Simulation summary

When gaseous VF is calculated with PBE0-D3(BJ), the R(V-F), central atom-ligand is 1.775 angstrom, the IAO partial charge of the central V atom is 0.60 e and the QTAIM atomic charge q(V) at the central atom is 0.73 e.